With HISS, we obtain for O interstitial near the amorphous ZrO2/amorphous Al2O3 interface (on the amorphous ZrO2 side of interface 1 at 5.3 Å, 1 O + 2 Zr neighbours in the +2 state and 3 Zr in the -2 state) (remark: one site in one model; a metastable level in HSE06; not converged with the cell's size; its depth differs with its charge; the same calculation in HSE06 missed its lab check) a thermodynamic charge-state transition energy (0/-1) measured from the valence band top of amorphous ZrO2 of 3.18 eV and a thermodynamic charge-state transition energy (-1/-2) measured from the valence band top of amorphous ZrO2 of 1.30 eV.